Calculated properties

At the r2SCAN+rVV10 level, EtNH2 adsorbed on bare Ru(0001) (non-dissociative adsorption, θ = 0.99 nm⁻²) shows a shortest interfacial N-Ru bond, adsorbate N to substrate Ru of 2.19 Å and a largest Δd(C-N) on adsorption of 0.016 Å.